Simulation summary

Within r2SCAN on r2SCAN+rVV10 geometries, a Si atom (bonded to 2 F) of gaseous silicon difluoride (SiF2) (isolated molecule) is found to have a ground-state q_Bader(Si) of 1.70 e and an atoms-in-molecules (AIM) charge on Si with the core vacancy present and its charge counted of 2.27 e.